[derived from a search for surface states (r2SCAN+rVV10)] Pb4SnTe5 (R-3m): surface band gap as a percentage of the bulk gap at the semi-local level = 100 %
[r2SCAN] Sc2Co2Al (Immm, orthorhombic), (001) surface plane: ΔE_ads of undissociated H2 at the r²SCAN level = -0.15 eV
[r2SCANh] PbZn7(O2)8 (R-3, rhombohedral): calculated electronic band gap Eg with SOC included = 3.63 eV, D_calc = 6.20 g/cc, formation energy with respect to competing phases = 298 meV/atom
[G0W0 from r2SCAN] Ba3SrMg2Si4O14 (Cm, monoclinic): calculated G0W0 band gap = 7.61 eV